Calculated properties

crystal & space group & functional & remark & formation energy [eV atom⁻¹] \\
\hline
CdGaAsSe & R3m & rSCAN & doubtful: it includes the strain energy of another functional's geometry & -0.56 \\
Li2SnGeSe4 & Cm & HSE06 hybrid DFT & doubtful: it includes the strain energy of another functional's geometry & -0.76 \\
TiPtS3Te & P3m1 & r²SCAN+rVV10 & - & -0.93 \\
C12H4I4O2S4 & P-1 & vdW-DF2 & - & -0.08 \\
Zr2Ni2Cu & C2/c & BLYP & doubtful: it includes the strain energy of another functional's geometry & -0.36 \\
Ta$_{4}$ReWTiMn & Pmm2 & PET-OMat-S (machine-learned potential) & - & -0.18 \\
MnRh$_{2}$S$_{4}$ & Fd$\bar{3}$m & r2SCAN meta-GGA & - & -0.78 \\
AuSi$_{2}$ & I4/mmm & r2SCAN meta-GGA & - & 0.59 \\
AgZnSeH & R$\bar{3}$m & PET-OMAD-S (machine-learned potential) & - & -0.01 \\
MnFePtNi$_{9}$ & P4mm & WC & doubtful: it includes the strain energy of another functional's geometry & -0.08 \\
Ga$_{8}$AsP$_{3}$Sb$_{4}$ & C2 & r2SCAN meta-GGA & - & -0.33 \\
Ir3NiCu2 & P4mm & r²SCAN-L & doubtful: it includes the strain energy of another functional's geometry & 0.07 \\